Simulation summary

AK13 gives Sn3SSe5 (R3) a mean electron mass of 0.51 electron masses. optB86b-vdW gives CsRbPdH4 (P-4n2) an energy of mixing from Cs2PdH4 and Rb2PdH4 in the P42/mnm structure of 6.567 meV/atom. DFT (LDA) gives CdAl2SeTe3 (P1) a mean electron mass of 0.16 electron masses. DFT-PBEsol predicts that NaBaSF (P4/nmm) (uniaxial strain ∥ [001]: +3.6%, transverse dimensions constant) has a static permittivity of 13.7.